{"formula": "Cs2AgYCl6", "sg": "Fm-3m", "case": "+4.5% uniaxial strain along [001]", "xc": "r²SCAN", "remark": "doubtful", "electron effective mass [mₑ]": 0.51}
{"formula": "Sn5S9Se", "sg": "P3m1", "xc": "PBE+D3(BJ)", "electron effective mass [mₑ]": 0.39}
{"formula": "GeSi9", "sg": "R3m", "case": "+3% biaxial strain in the (0001) plane", "xc": "LDA", "remark": "doubtful: the gap is so narrow that the bands may be inverted", "electron effective mass [mₑ]": 0.31}
{"formula": "ordered Cd0.75Zn0.25S", "sg": "P3m1", "case": "+2.4% biaxial strain in the (0001) plane, other dimensions held", "xc": "LDA", "electron effective mass [mₑ]": 0.12}